DFT results

With r2SCAN+D3(BJ), we obtain for monoclinic BiSb3Te4S2 (Pm) a ρ of 6.280 g/cc, a mean NN distance of 2.917 Å, an a of 7.248 Å, a unit-cell parameter b of 4.176 Å, a unit-cell parameter c of 10.32 Å and a lattice angle β of the conventional cell of 103.5 deg. Calculations on cubic CsRbV2N4 (F-43m) with DFT (PBEsol) (remark: doubtful) yield a static dielectric constant ε0 of 53.7. With DFT (PBEsol), we obtain for hexagonal Au3Cu (P63/mmc) a formation energy per atom of -0.02 eV atom⁻¹. Measurements on Au3Cu (phase not stated) find a formation enthalpy of -16.1 kJ/mol (298 K). Calculations on YNbO4 (P21/c) with SevenNet-0 (machine-learned potential) yield a Hill shear modulus of 71.30 GPa, a Hill-averaged Young's modulus of 187.0 GPa, a ν (Hill average) of 0.311, a polycrystalline longitudinal elastic wave velocity vl of 7.221 km/s, a speed of sound (shear waves, polycrystal) of 3.780 km/s and a θD from elastic constants of 527.0 K. With HSE06 hybrid DFT, we obtain for tetragonal Na2SrSbH (P4/mmm) a calculated smallest valence-to-conduction band gap at the same k-point of 1.852 eV. With HSE06 hybrid DFT, we obtain for monoclinic Na3Ag2AuCl6 (C2/m) a formation energy per atom of -1.20 eV atom⁻¹. Calculations on orthorhombic TaPd2 (Immm) with r2SCAN meta-GGA yield a Fermi velocity averaged over the Fermi surface of 5.415 10⁵ m/s. With r2SCAN+D3(BJ), we obtain for In3GaSe4 (R3m) (+0.8% uniaxial strain along [11-20]) a V/N of 28.4 Å3/atom. Calculations on trigonal BiSeCl (P3m1) with PBEsol+D3 (remark: doubtful: it relaxed to a cell whose proportions differ from the given one's by over 8%) yield a lowest zone-center optical phonon frequency (negative if imaginary) of 112.1 cm-1. With DFT-LDA, we obtain for tetragonal NbPd5Zn (P4/mmm) a V/N of 15.0 Å3/atom. With HISS, we obtain for cubic Ag3VTe4 (P-43m) (biaxially strained by +1% in the (110) plane) a lowest zone-center optical phonon frequency (negative if imaginary) of 34.60 cm-1. With PBEsol+DMFT, we obtain for rhombohedral La2Ru3Pt (R-3m) (at the lattice parameters of La2Ru3Co) a largest long-lived d-shell local moment in the paramagnetic state of 0.167 Bohr magnetons, a largest instantaneous d-shell magnetic moment of 1.551 Bohr magnetons and a quasiparticle mass enhancement of 1.205.